- V_O defect in the interface region of a-SiO2 on a-InGaZnO4, interface model 2, 1.3 Å into the amorphous InGaZnO4 from interface 2, total charge 0, reaction: the O vacancy + H2 → 2 H on its cations: r2SCAN + harmonic transition-state theory (remark: one path at one site in one model; an end point may not be fully relaxed; more than one step, with one saddle converged; only H's modes are counted; no tunnelling; not checked against measurements) hydrogen-to-deuterium isotope effect on the backward reaction rate at 125 °C 1.8, hydrogen-to-deuterium isotope effect on the backward reaction rate at 400 °C 1.6
- amorphous In-Ga-Zn oxide (In:Ga:Zn = 1:3:6), H atom (neighbours Zn at 1.64 Å (which has 3 O), Zn at 1.69 Å (3 O); nearest O at 2.43 and 2.52 Å) at interstitial H (charge -1; as H on metal; nearest metals Zn at 1.6 Å, Zn at 1.7 Å, Ga at 2.3 Å, Zn at 2.9 Å and Zn at 3.0 Å): LAK on r2SCAN geometries (remark: such values missed their lab check, which had only other elements; a learned potential made the glass; usually not the lowest form at this charge) ²H quadrupole coupling C_Q (eQV_zz/h) 0.053 MHz, EFG asymmetry parameter η 0.87
- cubic boron arsenide in F-43m, C_As, charge state -1, free-carrier scattering neglected, defect concentration 1 × 10²⁰ cm⁻³, T = 300 K, RTA: HSE06 (partly with r2SCAN force constants) + T-matrix and Boltzmann transport (remark: the same calculation in r2SCAN missed its lab check on dopants that give free carriers; from a small supercell, whose images affect the defect strongly) frequency at which the cumulative κL reaches 50% of its total 3.6 THz, phonon mean free path Λ corresponding to a normalized cumulative thermal conductivity of 50% 390 nm
- baddeleyite-type hafnium oxide, C_O-Sn_Hf complex, -2 charge state, on the oxygen site with 4 hafnium neighbors between 2.14 and 2.25 Å: r²SCAN Bader charge of one Hf atom 3.5 Å from the defect center 2.63 e, Bader charge of one O atom 3.7 Å from the defect center -1.36 e, Bader charge of one O atom 5.0 Å from the defect center -1.30 e
- ruthenium aluminide (RuAl) in Pm-3m, off-center C on the Al site: r²SCAN defect relaxation volume (216-site supercell) -1.5 Å^3, minimum interatomic distance between the defect atom and Ru 2.02 Å, off-centre displacement of the C defect atom from its site 1.15 Å, Bader net charge of the carbon atom forming the defect -0.97 e
- Al8Mo3 in C2/m, 0.2 at.% excess Al, cell with β = 101°: PBEsol + transition-state theory with r2SCAN vibrations (remark: the same calculation in r2SCAN missed its lab check on diffusion in compounds; a lower path may exist) diffusion activation energy Q in the b direction at 300 °C for net transport of entire formula units (not tracer diffusion) 3.96 eV, common logarithm of the b-axis net-transport diffusivity (not the tracer value) of whole formula units in cm²/s at 100 °C -55.1, common logarithm of the b-axis net-transport diffusivity (not the tracer value) of whole formula units in cm²/s at 300 °C -36.5, common logarithm of the b-axis net-transport diffusivity (not the tracer value) of whole formula units in cm²/s at 400 °C -31.3
- adsorbed Co(CO)3(NO) on bare Cu(111), non-dissociative adsorption, θ = 1.14 nm⁻²: rev-vdW-DF2 length of the shortest adsorbate-to-surface Co-Cu bond 2.51 Å
- 6-atom Ti cluster on α-cristobalite SiO2(101) at 4.9 F nm⁻², lowest-energy isomer identified, without surface reaction: rev-vdW-DF2 (remark: the same calculation in r2SCAN+rVV10 missed its lab check; may include a change of the surface itself; an atom lies within the surface; rests on an intact structure that is metastable against reacting with the surface; a cluster changed between flat and heaped in this method; the flat form isn't level) energy per atom to break the cluster up completely into isolated adatoms on the surface 3.17 eV, formation energy per metal atom (reference: bulk metal) 1.94 eV, Eb/n relative to isolated gas-phase atoms (positive = bound) 3.45 eV, dissociation energy into adsorbed 3-atom and 3-atom clusters 4.21 eV
- adsorbate-free Si0.5Ge0.5(001)-(2×1) with its in-plane lattice constrained to that of Si (−2.0%), reaction SiH3CH3(g) → SiH2CH3* + H* (dissociative adsorption; SiH2CH3 goes to the Si atom and H to the Ge atom) at the two atoms of one dimer (bare Si and bare Ge), A = 2.36 nm² per surface cell: HSE06-D3(BJ)//r2SCAN+rVV10 (remark: r2SCAN+rVV10 missed its lab check on barriers; one random arrangement of the alloy) activation energy with respect to the adsorbed reactant 0.59 eV, TS energy vs. separated reactants -0.04 eV, reverse barrier height Eb,rev 2.00 eV, energetic span δE, max(Ej − Ei) with state j after state i 0.59 eV
- splitting of surface-bound SiI2CH3 into surface-bound CH3 and SiI2 on the Si-terminated (210) face of TiSi (b shortest, a longest): harmonic transition-state theory on RPBE//rev-vdW-DF2 (remark: a bond is so stretched that an adsorbate may be little more than its pieces; further bonds break past the saddle) log10 of the backward rate constant in site⁻¹ s⁻¹ at 300 °C and unit coverages 3.0
- gas-phase abstraction reaction of SnCl4 with CH3 to give SnCl3 and CH3Cl: transition-state theory with Eckart tunneling on CCSD(T)//ωB97X-D3(BJ) (remark: this method's rates of abstraction were about tenfold off measurements; its basis overbinds saddles with such heavy atoms, so the barrier is probably too low) common logarithm of the high-pressure limiting rate coefficient in cm³ molecule⁻¹ s⁻¹ at 100 °C -20.3, common logarithm of the high-pressure limiting rate coefficient in cm³ molecule⁻¹ s⁻¹ at 200 °C -18.6, common logarithm of the high-pressure limiting rate coefficient in cm³ molecule⁻¹ s⁻¹ at 300 °C -17.5, common logarithm of the high-pressure limiting rate coefficient in cm³ molecule⁻¹ s⁻¹ at 400 °C -16.7
- short-circuited SrRuO3/PbTiO3/SrRuO3 (001) capacitor with a tetragonal P4mm film and RuO2-terminated electrodes, 17 cation planes thick, ending in PbO, cubic perovskite SrRuO3 strained to fit the film, abrupt single-domain model, with Sr in place of all the outermost cations at its top interface, polarized toward the top interface: HSE06 band edges on the r2SCAN+rVV10 line-up (remark: this method missed its lab check; carriers spilled into the film in r2SCAN+rVV10, so barriers and fields reflect a pinned band edge, not the interface) electron Schottky barrier height with polarization pointing away from the interface 1.66 eV, electron Schottky barrier height with polarization pointing toward the interface 0.18 eV, p-type Schottky barrier with polarisation pointing away from the interface 1.18 eV, hole barrier height for polarization directed toward the interface 2.66 eV